{"formula": "LaCu2Au10", "sg": "Fmmm", "xc": "r2SCAN", "reflectance (450 nm) [%]": 50, "reflectance (550 nm) [%]": 59, "reflectance (633 nm) [%]": 66, "reflectance (650 nm) [%]": 67}